First-principles data

the gas-phase dissociative ionization e⁻ + MoOCl(OEt) → MoCl(OEt)⁺ + O + 2 e⁻ / CCSD(T)//ωB97X-D3(BJ) (remark: not checked against measurements; some of this molecule's thresholds have a large triples correction) / 0 K thermochemical threshold energy 14.10 eV
the gas-phase dissociative electron attachment e⁻ + NbFCl3 → NbFCl2 + Cl⁻ / r2SCAN-D4//ωB97X-D3(BJ) (remark: not checked against measurements) / 0 K thermochemical threshold energy 0.62 eV
gas-phase dissociative electron attachment e⁻ + MoCp2(OMe)2 → MoCp2(OMe)⁻ + OCH3 / ωB97M-V//ωB97X-D3(BJ) (remark: not checked against measurements) / 0 K thermochemical threshold energy 1.48 eV
the gas-phase dissociative electron attachment e⁻ + GeH3(iBu) → GeH3 + iBu⁻ / B2GP-PLYP-D3(BJ)//ωB97X-D3(BJ) (remark: not checked against measurements) / 0 K thermochemical threshold energy 3.21 eV
gas-phase ion-pair formation e⁻ + HfI(NMe2)3 → Hf(NMe2)3⁺ + I⁻ + e⁻ / B2GP-PLYP-D3(BJ)//ωB97X-D3(BJ) (remark: not checked against measurements) / 0 K thermochemical threshold energy 6.69 eV
gas-phase dissociative ionization e⁻ + Rh(NMe2)3 → Rh(NMe2)2⁺ + NMe2 + 2 e⁻ / ωB97M-V//ωB97X-D3(BJ) (remark: not checked against measurements; the double hybrid and the other functionals disagree; a ground state's spin is unsure; spin-contaminated) / 0 K thermochemical threshold energy 9.03 eV
gas-phase dissociative electron attachment e⁻ + GeMe(vinyl) → Ge(vinyl)⁻ + CH3 / CCSD(T)//ωB97X-D3(BJ) (remark: not checked against measurements) / 0 K thermochemical threshold energy 1.70 eV
EI fragmentation GeH3(CF3) + e⁻ → [CF3]⁺ + GeH3 + 2e⁻ (gas phase) / r2SCAN-D4//ωB97X-D3(BJ) (remark: not checked against measurements) / 0 K thermochemical threshold energy 12.14 eV
the gas-phase dissociative electron attachment e⁻ + MoCl3(OtBu) → MoCl2(OtBu) + Cl⁻ / B2GP-PLYP-D3(BJ)//ωB97X-D3(BJ) (remark: not checked against measurements) / 0 K thermochemical threshold energy -0.01 eV
gas-phase dissociative electron attachment e⁻ + HfCl3(OMe) → HfCl2(OMe) + Cl⁻ / CCSD(T)//ωB97X-D3(BJ) (remark: not checked against measurements) / 0 K thermochemical threshold energy 1.75 eV
gas-phase dissociative ionization e⁻ + Ge(CH2SiMe3)Cl3 → GeCl3 + CH2SiMe3⁺ (rearranged) + 2 e⁻ / ωB97M-V//ωB97X-D3(BJ) (remark: not checked against measurements) / 0 K thermochemical threshold energy 9.77 eV
the gas-phase dissociative electron attachment e⁻ + CuCl(SMe2) → CuCl⁻ + Me2S / ωB97M-V//ωB97X-D3(BJ) (remark: not checked against measurements) / 0 K thermochemical threshold energy 0.42 eV
reaction AlFI2(g) + e⁻ → AlFI⁻(g) + I(g) / ωB97M-V//ωB97X-D3(BJ) (remark: not checked against measurements) / 0 K thermochemical threshold energy 0.85 eV
gas-phase dissociative ionization e⁻ + 2-C5F8 → CF3CF2CCCF2 + F⁺ + 2 e⁻, parent molecule: octafluoro-2-pentyne / PBE0-D3(BJ)//ωB97X-D3(BJ) / 0 K thermochemical threshold energy 22.04 eV
dissociative electron ionisation of an isolated AlHF molecule into AlF⁺, atomic hydrogen and 2 outgoing electrons / r2SCAN-D4//ωB97X-D3(BJ) (remark: not checked against measurements) / 0 K thermochemical threshold energy 11.05 eV
the gas-phase dissociative ionization e⁻ + TiF2(OH) → TiF(OH)⁺ + F + 2 e⁻ / ωB97M-V//ωB97X-D3(BJ) (remark: not checked against measurements) / 0 K thermochemical threshold energy 13.58 eV
gas-phase dissociative ionization e⁻ + SiH2(OMe)2 → SiH2(OMe)⁺ + OCH3 + 2 e⁻ / r2SCAN-D4//ωB97X-D3(BJ) (remark: not checked against measurements) / 0 K thermochemical threshold energy 11.85 eV
gas-phase dissociative ionization e⁻ + SiH(NHtBu)2 → SiH(NHtBu) + NHtBu⁺ (rearranged) + 2 e⁻ / ωB97M-V//ωB97X-D3(BJ) (remark: not checked against measurements) / 0 K thermochemical threshold energy 7.27 eV
dissociative electron attachment to gas-phase PH(NH2) producing PH⁻ and NH2 / B2GP-PLYP-D3(BJ)//ωB97X-D3(BJ) (remark: not checked against measurements; a structure keeps a stray imaginary mode) / 0 K thermochemical threshold energy 2.34 eV
appearance of F⁺ from gaseous IrO2F under electron impact (co-products: IrO2 + 2 e⁻) / PBE0-D3(BJ)//ωB97X-D3(BJ) (remark: not checked against measurements) / 0 K thermochemical threshold energy 21.44 eV
gas-phase dissociative ionization e⁻ + ZrCl4(py) → ZrCl4⁺ + pyridine + 2 e⁻, py: pyridine / B2GP-PLYP-D3(BJ)//ωB97X-D3(BJ) (remark: not checked against measurements) / 0 K thermochemical threshold energy 12.37 eV
the gas-phase ion-pair formation e⁻ + Te(SiMe3)Cl → TeCl⁻ + SiMe3⁺ + e⁻ / B2GP-PLYP-D3(BJ)//ωB97X-D3(BJ) (remark: not checked against measurements) / 0 K thermochemical threshold energy 6.79 eV
the gas-phase dissociative ionization e⁻ + NbCl4 → NbCl3⁺ + Cl + 2 e⁻ / PBE0-D3(BJ)//ωB97X-D3(BJ) (remark: not checked against measurements) / 0 K thermochemical threshold energy 12.13 eV
the gas-phase dissociative electron attachment e⁻ + SnCl(OEt) → SnCl + OEt⁻ / ωB97M-V//ωB97X-D3(BJ) (remark: not checked against measurements) / 0 K thermochemical threshold energy 1.83 eV
the gas-phase dissociative ionization e⁻ + SnCl3 → SnCl2⁺ + Cl + 2 e⁻ / PBE0-D3(BJ)//ωB97X-D3(BJ) (remark: not checked against measurements) / 0 K thermochemical threshold energy 11.76 eV
the gas-phase dissociative electron attachment e⁻ + SiH2(NMe2) → SiH(NMe2)⁻ + H / B2GP-PLYP-D3(BJ)//ωB97X-D3(BJ) (remark: not checked against measurements) / 0 K thermochemical threshold energy 2.12 eV
gas-phase dissociative electron attachment e⁻ + TiCp2Me → TiCpMe + Cp⁻ / B2GP-PLYP-D3(BJ)//ωB97X-D3(BJ) (remark: not checked against measurements) / 0 K thermochemical threshold energy 2.28 eV
dissociative electron ionisation of an isolated SiH2BrI molecule into SiH2I⁺, atomic bromine and 2 outgoing electrons / CCSD(T)//ωB97X-D3(BJ) (remark: not checked against measurements) / 0 K thermochemical threshold energy 11.43 eV
gas-phase dissociative electron attachment e⁻ + tBuNH2 → NHtBu + H⁻, parent molecule: tert-butylamine / B2GP-PLYP-D3(BJ)//ωB97X-D3(BJ) (remark: not checked against measurements) / 0 K thermochemical threshold energy 3.67 eV
the gas-phase ion-pair formation e⁻ + BMe(NMe2)2 → BMe(NMe2)⁺ + NMe2⁻ + e⁻ / ωB97M-V//ωB97X-D3(BJ) (remark: not checked against measurements) / 0 K thermochemical threshold energy 9.77 eV
the gas-phase dissociative electron attachment e⁻ + SnI2 → SnI + I⁻ / B2GP-PLYP-D3(BJ)//ωB97X-D3(BJ) (remark: not checked against measurements) / 0 K thermochemical threshold energy -0.21 eV
gas-phase dissociative ionization e⁻ + Se(SiMe3)Cl → SeCl⁺ + SiMe3 + 2 e⁻ / ωB97M-V//ωB97X-D3(BJ) (remark: not checked against measurements) / 0 K thermochemical threshold energy 12.75 eV